YIrSi (P21/c)
functional: DFT (r2SCAN)
interband ε2 (0.5 eV): 17
interband ε2 (0.75 eV): 20
interband ε2 (1 eV): 21
interband ε2 (1.25 eV): 23
interband ε2 (1.5 eV): 23
interband ε2 (2 eV): 19